{"compound": "orthorhombic ZrMoN2", "space_group": "Pnma, #62", "method": "PBEsol+DMFT at 600 K, paramagnetic", "m*/m_band (DMFT)": 1.07, "Sommerfeld constant per formula unit calculated within DMFT [mJ/(mol K²)]": 2.6, "instantaneous local moment from dynamical mean-field theory [μ_B]": 1.684, "long-time local moment from DMFT [μ_B]": 0.09, "band gap of the paramagnetic state from DMFT [eV]": 0.0}
{"compound": "ScGeSe3", "space_group": "R-3", "method": "r²SCAN", "net magnetization [μ_B/atom]": 0.00}